Calculated properties

With r²SCAN, we obtain for the PaCs2F7 (001) surface (C2/c, No. 15) (10.4 Å thick layer) a specific surface energy of 0.20 J/m². With GGA-PBEsol, we obtain for the SnMg4Sb (101) surface (P4/mmm, No. 123) (15.7 Å thick layer) a specific surface energy of 0.50 J/m². With r²SCAN, we obtain for the Mo4W5Nb (110) surface (P4/mmm, No. 123) (4.5 Å thick layer) a specific surface energy of 3.09 J/m². Calculations on the YGeS (101) surface (P4/nmm, No. 129) (6.9 Å thick layer) with DFT-LDA (remark: doubtful: it includes the strain energy of another functional's geometry) yield a specific surface energy of 1.01 J/m².